DFT results

[detailed balance with unit sticking on rev-vdW-DF2] CH3N(CH3)CHCH2 adsorbed on Al-terminated Ni2Al3(10-11) (remark: this method missed its lab check on binding energies): log10 k_des (s⁻¹) at 200 °C = -3.9, log10 k_des (s⁻¹) at 300 °C = 0.1, log10 k_des (s⁻¹) at 400 °C = 2.9
[detailed balance with unit sticking on optB88-vdW//rev-vdW-DF2] PF3 adsorbed on RuAl(110) exposing both Al and Ru atoms (remark: the same calculation in rev-vdW-DF2 missed its lab check on binding energies): log10 k_des (s⁻¹) at 200 °C = -4.1, log10 k_des (s⁻¹) at 300 °C = -0.5, log10 k_des (s⁻¹) at 400 °C = 1.9
[detailed balance with unit sticking on optB88-vdW//rev-vdW-DF2] HCl adsorbed on Al/Cu-terminated θ-CuAl2(101) (remark: the same calculation in rev-vdW-DF2 missed its lab check on binding energies): log10 k_des (s⁻¹) at 200 °C = 11.2, log10 k_des (s⁻¹) at 300 °C = 11.7, log10 k_des (s⁻¹) at 400 °C = 11.9